Crystal	Case	Method	Remark	Minimum eigenvalue of ΔP_ij = P_ij(saddle) − ⟨P_ij(ground state)⟩, averaged over orientations, P being the elastic dipole tensor (positive for expansion) [eV]	Intermediate principal component of the activation elastic dipole, saddle point minus orientation-averaged ground state (positive if it expands the crystal) [eV]	ΔP_max, largest principal elastic dipole of the transition state after subtracting the orientation-averaged ground-state dipole (positive for dilatation of the crystal) [eV]
fcc Ag	vacancy-assisted diffusion of substitutional Si on Ag sites, path: the lowest for long-range travel	PBEsol	a rival form or path lies close; this method missed its lab check	0.3	1.9	4.0